First-principles data

formula; symmetry; functional; result; measured
tetragonal Sr₂CrO₃Cl; No. 129; r2SCAN+U; electron effective mass 4.80 m_e; -
CsKHgF6; P3m1; r2SCAN meta-GGA; electron effective mass 12.00 m_e; -
beta-SnS; No. 63; r2SCAN+rVV10; "hole density of states mass 0.28 m_e; effective density of valence states at 300 K 3.7e+18 per cm³; distance to the next valence band 1.37 eV"; -
fcc Ar; Fm-3m; HSE06 hybrid DFT; theoretical band gap 10.41 eV; band gap = 14.2 eV (fcc)
orthorhombic NaLi₂I₂Br; No. 36; r2SCAN+rVV10; formation energy -1.48 eV/atom; -
orthorhombic Sc₂Pd₃In₅; No. 36; r2SCAN meta-GGA; states at the Fermi level 0.49 per eV per atom; -
BaYAuTeSe2; Cmcm; r2SCAN+rVV10; "field gradient Vzz (Te) -19.2 ×10²¹ V/m²; field gradient's asymmetry (Te) 0.02; field gradient Vzz (Se) 18.7 ×10²¹ V/m²; field gradient's asymmetry (Se) 0.19"; -
Ag2FeInO4; P-3m1; r2SCAN+U; "electron density of states mass 0.42 m_e; effective density of conduction states at 300 K 6.7e+18 per cm³; distance to the next conduction band of its spin 0.73 eV; hole mass 2.9 m_e; hole density of states mass 4.9 m_e; effective density of valence states at 300 K 2.7e+20 per cm³"; -
monoclinic KFeCr₂O₈; No. 12; HSE06 hybrid DFT; theoretical band gap 3.14 eV; -
hexagonal ordered NiIn₀.₅Ga₀.₅; No. 194; r2SCAN meta-GGA; "field gradient Vzz (Ni) -1.95 ×10²¹ V/m²; field gradient's asymmetry (Ni) 0.00; quadrupole coupling size (Ni) 7.66 MHz; highest NQR line (Ni) 3.83 MHz; field gradient Vzz (In) -5.47 ×10²¹ V/m²; field gradient's asymmetry (In) 0.00"; -
tetragonal Y₅ZnS₄; No. 87; r2SCAN meta-GGA; "electrons per atom (filled shells, Y 4d) 2.2; electrons per atom (filled shells, Zn 3d) 9.9; band centre from the Fermi level (filled shells, Zn 3d) -7.29 eV; electrons per atom (filled shells, S 3p) 4.7; band centre from the Fermi level (filled shells, S 3p) -5.12 eV"; -
rhombohedral AgGaTe₂; No. 160; r2SCAN+rVV10; "interband ε2 (3 eV) 6.2; interband ε2 (5 eV) 11"; -